First-principles data

| Compound | Space group | Functional | Calculated band gap [eV] |
|---|---|---|---|
| Pt$_{7}$Mo | I4/mmm | r2SCAN meta-GGA | 0.0 |